Computed values

Formula  Space group  System  measured  Theory  Remark  Result
ordered Ga0.625Al0.375As  Cm  pressurized to 4 GPa  -  LDA  -  average volume per atom 21 Å3/atom
MnSeO4  Cmcm  -2.25% biaxial strain in the (001) plane  unstrained MnSeO4 (α, NiSO4 type, Cmcm): ordered moment = 4.76 μB (for Mn, 5 K, neutron diffraction)  revTPSS  -  largest on-site spin moment 4.465 Bohr magnetons
TiSn3S7Te  P3m1  +2.4% uniaxial strain along [11-20], other dimensions held  -  rev-vdW-DF2  -  strain energy E_s 3.644 meV per atom; uniaxial normal stress (compression negative) 2.202 GPa
chalcopyrite CuBSe2  I-42d  -4.5% biaxial strain in the (001) plane  -  GGA-PBEsol  -  lowest photon energy hν with α ≥ 10 μm⁻¹ 2.390 eV; reflectance at 589 nm 36.39 %; RI at 589 nm 4.040; 589 nm extinction coefficient 0.057; RI at 193 nm 2.607; 193 nm extinction coefficient 2.130
titanium germanide Ti3Ge  Pm-3n  -  -  GGA-PBEsol  -  min. optical phonon freq. at Γ (imag. as negative) 135.5 1/cm; reflectance at 589 nm 54.95 %; RI at 589 nm 2.141; RI at 193 nm 1.887; 193 nm extinction coefficient 2.511
ordered Cu2ZnSi0.5Ge0.5Se2Te2  Amm2  -  -  BLYP+D3(BJ)  doubtful: it includes the strain energy of another functional's geometry  formation enthalpy -0.1 eV atom⁻¹
cesium thallium niobium selenide CsTl2NbSe4  I-42m  -  -  GGA-PBEsol  -  formation enthalpy -0.7 eV atom⁻¹
C8H14O4  P1  under biaxial strain of -1% in the (010) plane  -  r²SCAN0  doubtful: the cell may not be fully relaxed  calculated E_g^dir 7.994 eV
Ga2Al6P6BiSb  Cm  -  -  GGA-PBEsol  doubtful: the average over energy may be far from the value at the Fermi level itself, and can even change the other way  mean density of states in a window of roughly ±0.4 eV centred on E_F 0.123 states/eV per atom
fcc argon  -  under biaxial strain of +0.8% in the (111) plane  -  LDA  -  average volume per atom 30 Å3/atom
intermetallic PtAg7  Fm-3m  -  -  MACE-MPA-0 (machine-learned potential)  -  average volume per atom 18 Å3/atom
NaCuMnSe2  Cm  +0.8% biaxial strain in the (001) plane  -  GGA-PBEsol  doubtful  directionally averaged hole effective mass (harmonic mean) 0.348 m_0